Simulation summary

r2SCAN run on PrBO3 in Pnma, (102) surface finished: surface energy = 0.93 J/m2
r2SCAN+rVV10 run on tetragonal HfBa2O4(001) surface in I4/mmm finished: surface energy = 0.73 J/m2
r2SCAN run on monoclinic Zr5Ge2(201) surface in C2/c finished: surface energy = 1.79 J/m2
r2SCAN+rVV10 run on rhombohedral Bi6Pb3Ca3Te16(0001) surface in R-3m finished: surface energy = 0.19 J/m2
r2SCAN run on TiTaAl2 in I4/mmm, (112) surface finished: surface energy = 2.01 J/m2
r2SCAN run on tetragonal SnBe2SiP4(114) surface in I-4 (remark: may be polar) finished: surface energy = 1.19 J/m2
r2SCAN+rVV10 run on tetragonal Be4MgSe5(210) surface in I-4 finished: surface energy = 0.64 J/m2
r2SCAN run on LiMo3B8 in C2/m, (110) surface finished: surface energy = 1.87 J/m2
r2SCAN run on monoclinic Ta4AgY11O28(101) surface in P2 finished: surface energy = 0.98 J/m2
r2SCAN+rVV10 run on hexagonal Tl2Se(0001) surface in P63/mmc finished: surface energy = 0.18 J/m2
r2SCAN run on hexagonal InTa36Si17C18(0001) surface in P-6m2 finished: surface energy = 2.61 J/m2
r2SCAN run on Ca2NiSi3 in Fddd, (001) surface, no spin finished: surface energy = 1.26 J/m2
r2SCAN run on monoclinic Ga4PtCs6S10(31-1) surface in C2/m (remark: perhaps lowered by a distortion) finished: surface energy = 0.22 J/m2
r2SCAN run on hexagonal Ni4As3P2(10-15) surface in P-6m2, nonmagnetic calculation finished: surface energy = 1.01 J/m2
r2SCAN run on rhombohedral Ni6Co6MnB(0001) surface in R-3 finished: surface energy = 2.20 J/m2
r2SCAN run on orthorhombic Ir2FeW(110) surface in Cmcm finished: surface energy = 2.76 J/m2
r2SCAN run on monoclinic Ga2AgNaO4(201) surface in P21 finished: surface energy = 1.10 J/m2
r2SCAN run on orthorhombic Ni2Si(210) surface, nonmagnetic calculation finished: surface energy = 1.88 J/m2
r2SCAN run on CrB-type NiB(010) surface, nonmagnetic calculation finished: surface energy = 1.96 J/m2
r2SCAN run on Rh5Si4 in P21/m, (50-2) surface finished: surface energy = 1.99 J/m2
r2SCAN run on half-Heusler IrTiAs(111) surface (remark: may be polar) finished: surface energy = 1.81 J/m2
r2SCAN run on orthorhombic AlNaSe2(100) surface in Pna21 finished: surface energy = 0.43 J/m2
r2SCAN run on K2MgGe in Cmcm, (100) surface finished: surface energy = 0.27 J/m2
r2SCAN run on Y2GeSi in P21/m, (10-2) surface finished: surface energy = 1.28 J/m2